PBEsol on rescaled r2SCAN geometries run on intermetallic Al3Ti [I4/mmm, No. 139], freestanding 0.65-nm-diameter nanowire oriented along the [100] direction, D022 structure, 8 atoms per repeat, as Al6Ti2 (remark: this method missed its lab check on elements' work functions) finished: work function Φ = 4.04 eV
r2SCAN ΔSCF on r2SCAN+rVV10 geometries run on pristine p(2×2)-reconstructed Si(100) with buckled dimers, C atom (bonded to H, N and C; one of 2 alike) of intact adsorbed pyridine, θ = 0.85 nm⁻² (remark: not checked against measurements) finished: initial-state part of the C 1s shift (relative to C bonded to H, N and C in gaseous pyridine) = 2.24 eV
r2SCAN ΔSCF on r2SCAN+rVV10 geometries run on hydroxylated α-Al2O3(0001), with 15.3 bridging OH per nm², Br atom (bonded to Ti; accepting an H bond from O; one of 4 alike) of intact adsorbed TiBr4, coverage 0.73 per nm² (remark: not checked against measurements) finished: Br 3d5/2 XPS chemical shift referenced to the Br atom bonded to Ti in the free TiBr4 molecule = -3.70 eV, initial-state term of ΔEB(Br 3d5/2) relative to Br attached to Ti in TiBr4 gas = -2.71 eV, final-state contribution to the Br 3d5/2 core-level shift relative to Br bonded to Ti in gas-phase TiBr4 = -0.99 eV
harmonic transition-state theory on RPBE//rev-vdW-DF2 run on detachment of acac from BH2 in BH2OC(CH3)(CHC(CH3)(O))* on Ir(211), with both fragments remaining adsorbed, acac: acetylacetonate (remark: the barrier may be far too high, as the path may not begin at the reactant's lowest pose; the saddle is mainly another motion than the bond's breaking; further bonds break past the saddle) finished: log10 kb (s⁻¹ per site, unit coverages) at 300 °C = 1.9, log10 of the reaction probability per gas-surface collision at 300 °C = -3.7